{"compound": "MnNiSi4", "space_group": "P4/mmm", "method": "r2SCAN meta-GGA", "density of electronic states g(E) within roughly 0.2 eV on either side of the Fermi level [states/eV per atom]": 0.467}
{"compound": "ZrPd5Ag2", "space_group": "I4/mmm", "method": "MACE-MPA-0 (machine-learned potential)", "frequency of the lowest Γ-point optical mode (negative values denote imaginary frequencies) [1/cm]": 86.64}